Computed values

With r2SCAN+rVV10, we obtain for Ni_6/β-Si$_{3}$N$_{4}$(10$\bar{1}$0) with surface NH$_{2}$ and NH densities of 4.5 and 4.5 nm⁻², respectively (most stable configuration found, no reaction with the surface) (remark: this method missed its lab check; an atom lies within the surface) an energy per atom relative to the bulk metal of 1.80 eV, a binding energy per atom against free atoms (positive if bound) of 3.04 eV and an energy to split into adsorbed clusters of 3 and 3 atoms of 2.12 eV.

With r2SCAN+rVV10, we obtain for Zn5/MoS$_{2}$ monolayer, freestanding, with 1 in 16 top S atoms vacant (most stable configuration found, no reaction with the surface) (remark: this method missed its lab check) an energy per atom relative to the bulk metal of 0.72 eV and a binding energy per atom against free atoms (positive if bound) of 0.97 eV.

With rev-vdW-DF2, we obtain for Cu_6 cluster on Si(100)-(2×1) with Cl on both dimer atoms, one apiece (most stable configuration found, no reaction with the surface) (remark: the same calculation in r2SCAN+rVV10 missed its lab check; an atom lies within the surface; a larger cell may hold a lower, longer shape; rests on an intact structure that is metastable against reacting with the surface; a cluster changed between flat and heaped in this method; the flat form isn't level) an energy per atom relative to the bulk metal of 1.15 eV, a binding energy per atom against free atoms (positive if bound) of 2.45 eV, an energy to split into adsorbed clusters of 4 and 2 atoms of 0.82 eV and an energy to split into adsorbed clusters of 3 and 3 atoms of 0.88 eV.